Computed values

formula, symmetry, system, functional, density of states within about 0.4 eV of the Fermi energy [states/eV per atom]
Ti2Nb2CN3, P4mm, "neutral C-on-N antisite (site 3 of 3), 32-atom cell", optB86b-vdW, 0.428